Simulation summary

HSE06-D3(BJ)//r2SCAN+rVV10 with a CCSD(T) cluster correction predicts that the etch step (*Si)3Si• + COF2(g) → (*Si)3SiF + COF(g) (the dangling bond taking F from COF2) on Si(111) capped by a monolayer of F, one on each topmost Si (surface unit cell of 1.15 nm²) (remark: not checked against measurements) has an adsorption energy before reaction (negative if bound) of -0.23 eV, a reaction energy (from the separated reactants to the separated products) of -0.47 eV, a reaction energy (from the separated reactants to the adsorbed products, before desorption) of -0.59 eV and a desorption energy of the gaseous product of 0.12 eV.